Calculated properties

We ran SevenNet-0 (machine-learned potential) on triclinic manganese vanadium sulfide MnV2S4 (P-1, No. 2) (remark: not the ground state) and found that its shear modulus (VRH average) is 43.28 GPa, its Young's modulus (Voigt–Reuss–Hill average) is 99.31 GPa, its highest phonon frequency at q = 0 for the cell used in the calculation is 359.2 cm^-1, its Poisson's ratio (Voigt–Reuss–Hill average) is 0.147, its longitudinal sound velocity vl (polycrystalline) is 4.871 km s⁻¹ and its polycrystalline shear wave velocity is 3.133 km s⁻¹.
We ran MACE-MPA-0 (machine-learned potential) on MnW5Si2 (P-4m2) and found that its shear modulus (VRH average) is 120.8 GPa, its Young's modulus (Voigt–Reuss–Hill average) is 314.2 GPa, its highest phonon frequency at q = 0 for the cell used in the calculation is 340.5 cm^-1, its energy of mixing ΔE_mix (reference states: Mn3Si and W3Si, both in space group Pm-3n) is 57.57 meV per atom, its Poisson's ratio (Voigt–Reuss–Hill average) is 0.300 and its longitudinal sound velocity vl (polycrystalline) is 5.355 km s⁻¹.
When orthorhombic indium aluminum arsenide In5AlAs6 (Pmm2, No. 25) is calculated with PET-OMAD-S (machine-learned potential), the shear modulus (VRH average) is 26.18 GPa, the Young's modulus (Voigt–Reuss–Hill average) is 67.84 GPa, the Poisson's ratio (Voigt–Reuss–Hill average) is 0.295, the calculated Vickers hardness (empirical relation) is 3.954 GPa, the longitudinal sound velocity vl (polycrystalline) is 4.114 km s⁻¹ and the polycrystalline shear wave velocity is 2.217 km s⁻¹.
We ran MACE-MPA-0 (machine-learned potential) on Y3Ir2Cu (P4/mmm) and found that its shear modulus (VRH average) is 34.72 GPa, its Young's modulus (Voigt–Reuss–Hill average) is 93.46 GPa, its C11 is 137.6 GPa, its C12 is 89.25 GPa, its C13 is 81.64 GPa and its C33 is 130.4 GPa.
We ran B3LYP on cubic GaB3N4 (P-43m, No. 215) and found that its shear modulus (VRH average) is 246.1 GPa, its Young's modulus (Voigt–Reuss–Hill average) is 584.1 GPa, its highest phonon frequency at q = 0 for the cell used in the calculation is 1041 cm^-1, its energy of mixing ΔE_mix (reference states: GaN and BN, both in space group F-43m) is 366.4 meV per atom, its Poisson's ratio (Voigt–Reuss–Hill average) is 0.187 and its calculated Vickers hardness (empirical relation) is 37.16 GPa.
We ran SevenNet-0 (machine-learned potential) on tetragonal hafnium vanadium nitride HfVN2 (I41/amd, No. 141) (remark: not the ground state) and found that its shear modulus (VRH average) is 56.02 GPa, its Young's modulus (Voigt–Reuss–Hill average) is 157.5 GPa, its C11 is 393.0 GPa, its C12 is 205.8 GPa, its C13 is 220.4 GPa and its C33 is 421.9 GPa.
When monoclinic lead magnesium tin selenide Pb2MgSnSe4 (P2/m, No. 10) is calculated with PBEsol, the shear modulus (VRH average) is 29.07 GPa, the Young's modulus (Voigt–Reuss–Hill average) is 74.36 GPa, the Poisson's ratio (Voigt–Reuss–Hill average) is 0.279, the longitudinal sound velocity vl (polycrystalline) is 3.684 km s⁻¹, the polycrystalline shear wave velocity is 2.039 km s⁻¹ and the Debye temperature ΘD from the average sound velocity is 228.5 K.
When monoclinic Al4In4P3As5 (Cm, No. 8) is calculated with MACE-MPA-0 (machine-learned potential), the shear modulus (VRH average) is 29.87 GPa, the Young's modulus (Voigt–Reuss–Hill average) is 78.52 GPa, the Poisson's ratio (Voigt–Reuss–Hill average) is 0.314, the calculated Vickers hardness (empirical relation) is 4.511 GPa, the longitudinal sound velocity vl (polycrystalline) is 5.076 km s⁻¹ and the polycrystalline shear wave velocity is 2.642 km s⁻¹.
When Rh2In3Sn (Fmm2) is calculated with MACE-MPA-0 (machine-learned potential), the shear modulus (VRH average) is 40.06 GPa, the Young's modulus (Voigt–Reuss–Hill average) is 102.8 GPa, the highest phonon frequency at q = 0 for the cell used in the calculation is 175.6 cm^-1, the energy of mixing ΔE_mix (reference states: RhSn2 and RhIn2, both in space group I4/mcm) is 10.19 meV per atom, the Poisson's ratio (Voigt–Reuss–Hill average) is 0.283 and the longitudinal sound velocity vl (polycrystalline) is 3.808 km s⁻¹.
When V4Mn5Os (Cmmm) is calculated with PET-OMat-S (machine-learned potential), the shear modulus (VRH average) is 102.3 GPa, the Young's modulus (Voigt–Reuss–Hill average) is 259.8 GPa, the highest phonon frequency at q = 0 for the cell used in the calculation is 310.8 cm^-1, the energy of mixing ΔE_mix (reference states: V2Mn3 and V2Os3, both in space group I4/mmm) is -15.79 meV per atom, the Poisson's ratio (Voigt–Reuss–Hill average) is 0.270 and the longitudinal sound velocity vl (polycrystalline) is 5.972 km s⁻¹.
When tetragonal Ti-Rh-Zn-Al compound TiRh4Zn2Al (P4/mmm, No. 123) is calculated with PET-OMat-S (machine-learned potential), the shear modulus (VRH average) is 88.11 GPa, the Young's modulus (Voigt–Reuss–Hill average) is 228.2 GPa, the C11 is 306.7 GPa, the C12 is 111.6 GPa, the C13 is 136.9 GPa and the C33 is 286.9 GPa.
We ran PET-OMAD-S (machine-learned potential) on tetragonal calcium palladium silver silicide CaPdAgSi2 (I-4m2, No. 119) and found that its shear modulus (VRH average) is 41.96 GPa, its Young's modulus (Voigt–Reuss–Hill average) is 110.3 GPa, its C11 is 149.4 GPa, its C12 is 53.12 GPa, its C13 is 83.64 GPa and its C33 is 161.9 GPa.
When tetragonal cesium magnesium lead selenide Cs2MgPbSe4 (I-42m, No. 121) is calculated with PET-OMAD-S (machine-learned potential), the shear modulus (VRH average) is 11.21 GPa, the Young's modulus (Voigt–Reuss–Hill average) is 28.21 GPa, the C11 is 36.34 GPa, the C12 is 7.81 GPa, the C13 is 7.15 GPa and the C33 is 62.84 GPa.
When tetragonal Sc-Zn-Ga compound Sc3ZnGa2 (P4/mmm, No. 123) is calculated with PET-OMat-S (machine-learned potential), the shear modulus (VRH average) is 33.88 GPa, the Young's modulus (Voigt–Reuss–Hill average) is 88.35 GPa, the C11 is 87.79 GPa, the C12 is 66.92 GPa, the C13 is 69.38 GPa and the C33 is 89.00 GPa.
We ran SevenNet-0 (machine-learned potential) on trigonal Rh-Cu-Al compound RhCuAl (P-3m1, No. 164) (remark: doubtful: the cell is unstable against strain in DFT) and found that its shear modulus (VRH average) is 25.03 GPa, its Young's modulus (Voigt–Reuss–Hill average) is 71.50 GPa, its C11 is 241.0 GPa, its C12 is 158.9 GPa, its C13 is 106.7 GPa and its C33 is 266.8 GPa.
We ran PET-OMAD-S (machine-learned potential) on trigonal Mg-Hf-Cu-Ga compound MgHfCu2Ga2 (P-3m1, No. 164) and found that its shear modulus (VRH average) is 51.45 GPa, its Young's modulus (Voigt–Reuss–Hill average) is 128.2 GPa, its C11 is 195.9 GPa, its C12 is 55.21 GPa, its C13 is 36.74 GPa and its C33 is 129.0 GPa.
When rhombohedral AlGa3N3P (R3m, No. 160) is calculated with PBEsol, the shear modulus (VRH average) is 81.69 GPa, the Young's modulus (Voigt–Reuss–Hill average) is 207.2 GPa, the C11 is 280.6 GPa, the C12 is 95.51 GPa and the C13 is 73.21 GPa.
We ran CAM-B3LYP on tetragonal potassium indium bromide K3In2Br5 (I4/mmm, No. 139) and found that its shear modulus (VRH average) is 7.13 GPa, its Young's modulus (Voigt–Reuss–Hill average) is 18.48 GPa, its C11 is 24.25 GPa, its C12 is 14.37 GPa, its C13 is 6.58 GPa and its C33 is 32.60 GPa.
When ZrPtPdAu (Pmmm) is calculated with MACE-MPA-0 (machine-learned potential) (remark: doubtful: the cell is unstable against strain in DFT), the shear modulus (VRH average) is 57.92 GPa, the Young's modulus (Voigt–Reuss–Hill average) is 157.5 GPa, the Poisson's ratio (Voigt–Reuss–Hill average) is 0.359, the longitudinal sound velocity vl (polycrystalline) is 4.299 km s⁻¹, the polycrystalline shear wave velocity is 2.013 km s⁻¹ and the Debye temperature ΘD from the average sound velocity is 261.8 K.
We ran PET-OMAD-S (machine-learned potential) on tetragonal AlB2N2P (I-4m2, No. 119) and found that its shear modulus (VRH average) is 161.8 GPa, its Young's modulus (Voigt–Reuss–Hill average) is 384.5 GPa, its C11 is 433.4 GPa, its C12 is 37.64 GPa, its C13 is 129.3 GPa and its C33 is 393.6 GPa.
We ran MACE-MPA-0 (machine-learned potential) on tetragonal Ti-Rh-In compound TiRh3In2 (P4/mmm, No. 123) and found that its shear modulus (VRH average) is 36.85 GPa, its Young's modulus (Voigt–Reuss–Hill average) is 101.2 GPa, its C11 is 173.8 GPa, its C12 is 132.2 GPa, its C13 is 123.8 GPa and its C33 is 131.1 GPa.
We ran PET-OMat-S (machine-learned potential) on hexagonal Co-Pd compound CoPd5 (P-62m, No. 189) and found that its shear modulus (VRH average) is 43.93 GPa, its Young's modulus (Voigt–Reuss–Hill average) is 120.5 GPa, its C11 is 225.9 GPa, its C12 is 136.2 GPa, its C13 is 107.6 GPa and its C33 is 254.4 GPa.
We ran PET-OMat-S (machine-learned potential) on orthorhombic V-W-Ir-Cu compound VWIrCu (Pmmm, No. 47) and found that its shear modulus (VRH average) is 114.0 GPa, its Young's modulus (Voigt–Reuss–Hill average) is 295.5 GPa, its Poisson's ratio (Voigt–Reuss–Hill average) is 0.296, its longitudinal sound velocity vl (polycrystalline) is 5.174 km s⁻¹, its polycrystalline shear wave velocity is 2.787 km s⁻¹ and its Debye temperature ΘD from the average sound velocity is 385.5 K.
When Cu2SnSiAs4 (I-42m) is calculated with PET-OMAD-S (machine-learned potential), the shear modulus (VRH average) is 19.77 GPa, the Young's modulus (Voigt–Reuss–Hill average) is 54.42 GPa, the C11 is 86.11 GPa, the C12 is 61.91 GPa, the C13 is 66.80 GPa and the C33 is 98.04 GPa.